LAK on r²SCAN geometries gives an O atom (bonded to 2 In and 1 Zn; 2.90 Å from the defect) at an O vacancy holding one H (charge +1; as H on metal; the missing O was bonded to 1 In, 2 Ga and 1 Zn; nearest metals Ga at 2.0 Å, Ga at 2.0 Å, Zn at 2.1 Å, In at 2.4 Å and Zn at 3.7 Å) in underdense amorphous InGaZnO4 of density 5.24 g/cm³ (remark: such values missed their lab check; a learned potential made the glass; the structure isn't a minimum in HSE06) a C_Q(¹⁷O) of 3.61 MHz.
PBEsol + a Boltzmann size-effect model predicts that cubic Ga2RhLi (#225) (single-crystalline, specularity parameter p = 0, average over crystal orientations) (remark: not checked against measurements; its bulk resistivity comes from a calculation that missed its lab check) has a line resistivity at 295 K (5 nm CD, aspect ratio 1) of 31.2 uOhm cm, a line resistivity at 295 K (10 nm CD, aspect ratio 1) of 23.3 uOhm cm, a line resistivity at 295 K (20 nm CD, aspect ratio 1) of 19.5 uOhm cm and a line resistivity at 295 K (50 nm CD, aspect ratio 1) of 17.4 uOhm cm.
transition-state theory on optB88-vdW//r²SCAN+rVV10 gives the reaction [CH3O3S]* + HfCl4 → Cl* + [CH3O3S]HfCl3* at a full inhibitor layer of methanesulfonic acid (bound by MeSO3H + OH* → CH3SO3* + H2O; 4.2 per nm²), less one molecule per cell, on amorphous HfO2 surface with an OH density of 6.7 nm⁻² (at a gas pressure of 10 Pa, in a 1.19 nm² simulation cell) (remark: not checked against measurements; one patch of a glass that a learned potential made; other bonds change too; the reference layer relaxed to a lower form; with estimated vibrations) a lg(k/s⁻¹) for the reaction starting from the adsorbed state, 250 °C of 5.2.
rev-vdW-DF2 gives the band of the scissor of SiH2 bonded to I and O (one mode per cell) at the reacting site after the step O-H* + SiH2I2 → O-SiH2I* + HI on Q³ α-cristobalite SiO2(101) surface (4.9 SiOH nm⁻²) (computational cell 1.6 nm² in area) (remark: not checked against measurements; the product may have lower forms) an out-of-plane IR intensity per cell of 8.1 km/mol.
r²SCAN predicts that an unsaturated bond on a Si atom bonded to three C atoms, close to the interface of SiO2 on 4H-SiC(11-20) (depth 0.8 Å in 4H-SiC, interface 1) (remark: one site in one model; shallow levels aren't counted) has a favored charge state with the Fermi energy at the 4H-SiC VBM of 1 e and a defect charge state with the Fermi level at the conduction band edge of 4H-SiC of -1 e.
HSE06 on r²SCAN geometries predicts that a Zn atom (bonded to 4 O; 3.67 Å from the defect) at an O vacancy holding one H (charge +1; as H on metal; the missing O was bonded to 4 Zn; nearest metals Zn at 2.0 Å, Zn at 2.1 Å, Zn at 2.2 Å, Zn at 2.6 Å and Zn at 3.6 Å) in amorphous InZnO_x (In/Zn = 1/5) (remark: such values missed their lab check; a learned potential made the glass; includes a lasting rearrangement of the glass; the sign means little, as η is near 1) has a C_Q(⁶⁷Zn) of 19.4 MHz.
RPBE gives interstitial C at an asymmetric Σ33 GB in bcc Mo, 33.6° (-2 -13 5)/(-3 -3 2) (site ranked 2 of 76 by stability with a machine-learned interatomic potential (1 = most stable), 0.72 solute atoms/nm²) (remark: not checked against measurements) a segregation energy vs. lowest-energy bulk site in Mo (E_seg < 0: bound) of -1.96 eV.
BEEF-vdW on rev-vdW-DF2 geometries gives an ordered monolayer of the amine C18H39N (R-NH2 → RNH2*, R = octadecyl) on bare Cu(100) (remark: not checked against measurements; a small difference, which magnifies errors) a differential reaction energy per molecule from 3.94 to 4.51 molecules/nm² (negative = favorable) of -1.7 eV.
rev-vdW-DF2 predicts that SiHF2* ⟶ SiF2* + H* at the Si-terminated (011) facet of PtSi (lattice constants b < a < c) (remark: not checked against measurements) has a ΔE of reaction with adsorbates at infinite separation of -0.35 eV.
r²SCAN+rVV10 gives the reaction HfCp(NMe2)3 → C11H22HfN3* + H* (by C-H scission; HfCp(NMe2)3 = (cyclopentadienyl)tris(dimethylamido)hafnium) at a full inhibitor layer of butylamine (bound by BuNH2 → C4H10N* + ½ H2; 2.5 per nm²), less one molecule per cell, on clean ruthenium (0001) surface (1.57 nm² of surface per supercell) (remark: an unconfirmed saddle) a Bader atomic charge of the Ru atom taking part in the reaction, at the transition state of 0.05 e, a Bader atomic charge of the C atom taking part in the reaction, at the transition state of -0.31 e and a Bader atomic charge of the H atom taking part in the reaction, at the transition state of -0.01 e.
RPBE on rescaled r²SCAN geometries predicts that the V_Si–O complex in orthorhombic RhSi (#62) (O coordinated by 2 Si and 1 Rh, vacancy formation energy included, O referenced to O2 gas and removed Si to elemental Si) (remark: not checked against measurements) has an E_sol (no ZPE) of 1.74 eV and a dissolution energy with r2SCAN zero-point correction of 1.76 eV.
PBEsol gives an antimony-for-aluminum substitution in cubic AlNi (#221) (remark: not checked against measurements) a relative formation energy of Sb (most stable site = 0) under extreme Ni-rich conditions, at which a native defect forms at no energy cost of 0.00 eV, a relative formation energy of Sb (most stable site = 0) under extreme Al-rich conditions, at which a native defect forms at no energy cost of 0.00 eV and a ΔE_f relative to the most stable Sb site (midpoint chemical potentials) of 0.00 eV.